First-principles data

[HISS] Ag₂ZnGeS₂Te₂ (No. 42): atomic volume = 25.7 A^3/atom